DFT results

r²SCAN, for the best-conducting or the mean polarisation gives the strontium copper germanide SrCu$_{2}$Ge$_{2}$ (I4/mmm) an energy of the lowest plasmon for the best-conducting or the mean polarisation of 13.86 eV.
PBEsol, for the best-conducting or the mean polarisation predicts that the lithium platinum antimonide LiPtSb (F$\bar{4}$3m) (wavelength: 633, thickness: 10) (remark: above a zero of ε1 at 2.80 eV that is too damped to count) has an energy of the lowest plasmon for the best-conducting or the mean polarisation of 14.56 eV.
r²SCAN, for the best-conducting or the mean polarisation predicts that the barium copper arsenide BaCu$_{2}$As$_{2}$ (I4/mmm) has an energy of the lowest plasmon for the best-conducting or the mean polarisation of 1.62 eV.
r²SCAN+rVV10, for the best-conducting or the mean polarisation predicts that CaGeN (P4/nmm) has an energy of the lowest plasmon for the best-conducting or the mean polarisation of 2.88 eV.